DFT results

compound, space group, method, electron effective mass [m_e]
monoclinic Na₂Pb₃Br₈, C2/m, r²SCAN+rVV10, 0.53
monoclinic SrCoNbO₅, C2/c, r²SCAN+U, 12.00
tetragonal La₅AgS₈, I4̄, r2SCAN, 0.94
Cs4PuF7, C2/m, r2SCAN, 23.00
rhombohedral Pr₃SiN₃Se₂, R3̄, r2SCAN, 2.60
monoclinic BaSeO₃, P2₁/c, r2SCAN, 1.10
tondiite (Cu₃Mg(OH)₆Cl₂), -, r2SCAN, 42.00
monoclinic Ag₂Sc₂PuS₆, C2/m, r2SCAN, 13.00
Na2TiSi4O11, I4/m, r2SCAN, 2.60
triclinic Li₅Nb₆O₁₈, P1, r2SCAN, 29.00
triclinic C₂₀H₄₀CoN₄O₁₂, P1̄, r²SCAN+rVV10, 17.00
cubic NaMgCoH₆, F4̄3m, r2SCAN, 0.65
rhombohedral CaIn₂P₂, R3̄m, r²SCAN+rVV10, 0.28
K3Pm2TbS6, C2/m, r²SCAN+rVV10, 0.56
Rb2TiI6, Fm-3m, r²SCAN+rVV10, 1.80
orthorhombic YPO₄, Cmcm, r2SCAN, 2.40
Fr2NaBiBr6, Fm-3m, r²SCAN+rVV10, 0.47
triclinic HgICl₂, P1̄, r²SCAN+rVV10, 0.11
rhombohedral K₃Cu₃P₂, R3̄m, r2SCAN, 0.45
RbAgZrSe3, P21/m, r²SCAN+rVV10, 0.83
rhombohedral Cs₂Li₂ZnF₆, R3̄m, r2SCAN, 0.54
K2Fe2CrSe4, C2/m, r2SCAN, 4.50
Tl4PuCl7, C2/m, r²SCAN+rVV10, 18.00
eringaite (Ca₃Sc₂Si₃O₁₂), -, r2SCAN, 0.94
triclinic Ca₃LaCr₂Ti₂O₁₂, P1, r²SCAN+U, 4.70
rhombohedral Rb₂PbTe₃O₁₂, R3̄m, r2SCAN, 0.36
tetragonal Na₂LaYF₈, I4̄m2, r2SCAN, 34.00
triclinic C₁₂H₁₂Cl₂N₂O₃, P1̄, r²SCAN+rVV10, 36.00
tetragonal CsSrCl₃, P4/mbm, r²SCAN+rVV10, 0.42
orthorhombic La₃Hf₂O₄N₃, Imm2, r2SCAN, 1.20
Ba4PbO5, I4, r2SCAN, 0.72
tetragonal SrCeV₂O₈, I4̄m2, r2SCAN, 28.00